First-principles data

## reaction Ru(EtCp)(dmpd)* → Ru(EtCp)* + dmpd* on Ru(10-15) precovered with 5.9 NH per nm², 1.69 nm² cell, dmpd: 2,4-dimethylpentadienyl
optB88-vdW//rev-vdW-DF2 results
remark: the same calculation in rev-vdW-DF2 missed its lab check on clean surfaces' barriers; the layer rearranges into a higher form than its reference, and a lower one may exist; the search may have missed a lower arrangement of the layer
intrinsic activation energy of the surface step, from the adsorbed reactant: 0.71 eV
E$_{TS}$ relative to the gas-phase reactant: -1.45 eV